DFT results

1. IrO2 (P42/mnm), Cr on Ir's site: optB86b-vdW on r2SCAN geometries (remark: not checked against measurements) dissolution energy of Cr with elemental bulk Cr and Ir as reference states -3.36 eV
2. monoclinic HfO2 (P21/c), F on O's site next to La on Hf's site, charge +1, spin 1/2, on the O site with 3 Hf at a mean 2.08 Å, about C1 symmetry, nucleus: O with 2 Hf at 2.04 to 2.11 Å, 1 O at 2.09 Å and 1 La at 2.35 Å, with the most spin: PBEsol on HSE06 geometries a_iso(¹⁷O) -36.4 MHz, anisotropic ¹⁷O hyperfine coupling constant b (A∥ = a + 2b) -66.6 MHz, oxygen-17 quadrupole coupling constant (QCC) -6.27 MHz, spin-up minus spin-down electron count in the atom's Voronoi cell 0.414 electrons
3. the aqueous cleavage of the Si-N bond of Si(SiH3)3-NHSiH3 (a cluster model of silicon-rich nitride) by HF, 3 further explicit waters, etchant at 1 mol/L, associative path: ωB97M-V/SMD//B3LYP-D4 (remark: this method missed its lab check; no saddle was found, so a constrained structure stands in for it) ΔE_elec of the Si–N bond-breaking transition state TS2 vs. separated reactants -22.5 kJ mol⁻¹
4. reaction Rh(acac)(cod)* → Rh(cyclo[CH2CH2CHCHCH2CHCHCH])(acac)* + H* on Rh(211) precovered with 7.3 CO per nm², 1.78 nm² cell, acac: acetylacetonate, cod: 1,5-cyclooctadiene: RPBE//rev-vdW-DF2 (remark: the reactant is unbound in this method, so this means little) ETS − EIS, with the adsorbed reactant as initial state 2.26 eV
5. amorphous In-Ga-Zn-O (In:Ga:Zn = 10:1:1), In atom (with a share of the trapped electrons; neighbours O at 2.16, 2.19, 2.22 and 2.28 Å; nearest metal In at 2.95 Å; 2.94 Å from the defect) at interstitial H (charge -1; as a hydroxyl; nearest metals In at 2.4 Å, In at 2.5 Å, In at 2.7 Å, In at 2.9 Å and Ga at 3.2 Å): LAK on r2SCAN geometries (remark: such values missed their lab check, which had only other elements; a learned potential made the glass; it may ionize in a larger cell; metals trap two of the electrons, and in HSE06 such forms are almost never as stable as charge +1; includes a lasting rearrangement of the glass; the sign means little, as η is near 1) ¹¹⁵In NMR quadrupolar coupling parameter C_Q -100 MHz, electric-field-gradient (EFG) asymmetry η 0.99
6. Si dangling bond (backed by two Si and one O) with added H near the interface of Al-doped HfO2/SiO2 on Si(001), in the silicon, 0.6 Å away from interface 1 with SiO2, top (001) face: HISS (remark: one site in one model; a lower structure may be missing; the same calculation in HSE06 missed its lab check) ΔE_pass (molecular H2 reference, EF at Si midgap, negative if exothermic) -1.45 eV
7. second intermediate in the aqueous cleavage of the Sn-O bond of SnF3-OSi(OH)3 (a cluster model of a silicate of Sn) by HCl, 3 further explicit waters, etchant at 1 mol/L, its parts already together, a path on which the metal first binds the new group; at this point: with the bond whole and a new group other than water on the metal: B3LYP-D4/C-PCM Sn-O bond distance (bond to the leaving group) 2.164 Å, Sn–Cl distance to the incoming group 2.380 Å, angle of the new bond relative to the bond to the leaving group 92 deg
8. rhombohedral YOF, point defect Pt(i): r2SCAN with HSE06 band edges (remark: a lower state may be missing; such peaks were too low in GaN) peak photon energy emitted if electron capture by the +2 charge state is radiative 1.66 eV
9. a-GaZnO (Ga:Zn = 2:1), Ga atom (bonded to 4 O at 1.79 to 1.86 Å), defect-free quenched configuration #8: LAK on r2SCAN geometries (remark: such values missed their lab check; a learned potential made the glass) ⁷¹Ga quadrupole coupling constant (C_Q) 15.3 MHz
10. the reaction SiH2I2* → SiH2I* + I* on Si-terminated tetragonal WSi2(112) precovered with 8.0 Cl per nm², 1.24 nm² cell: harmonic transition-state theory on r2SCAN+rVV10//rev-vdW-DF2 (remark: the same calculation in rev-vdW-DF2 missed its lab check on clean surfaces' barriers; the surface itself rearranges; the layer rearranges into a lower form than its reference; the layer has a lower arrangement that the search missed; counts from the reactant's rearranged layer; the top may be too high, as its layer is in a higher form than the reactant's; may include a further rebuilding of the surface; no saddle, and the path may rise further) 200 °C forward rate constant, log10(k/s⁻¹) -17.4, 300 °C forward rate constant, log10(k/s⁻¹) -12.2, 400 °C forward rate constant, log10(k/s⁻¹) -8.6
11. TiSi2 (Fddd), unsupported (010) film with a thickness of 1.24 nm, made, a < b < c, 18 atomic layers thick, both surfaces Si-terminated and cut 0.72 Å above the next Ti layer, ordered F adlayer of 4.9 atoms/nm² on the top surface, transport along [10-1] at 300 K: PBEsol on rescaled r2SCAN geometries (remark: not checked against measurements) ballistic conductance per unit width at E − EF = -0.2 eV 6.05 G₀/nm, ballistic conductance per unit width at E − EF = -0.1 eV 5.84 G₀/nm, ballistic conductance per unit width at E − EF = +0.1 eV 5.06 G₀/nm, ballistic conductance per unit width at E − EF = +0.2 eV 4.69 G₀/nm
12. MoCl5 adsorbed on Mo(321) precovered with 5.4 Si per nm², 1.11 nm² cell: RPBE//rev-vdW-DF2 (remark: the same calculation in rev-vdW-DF2 missed its lab check on clean surfaces; an adsorbed state may be short-lived; it may split as it lands) adsorption energy (negative values indicate binding) -2.46 eV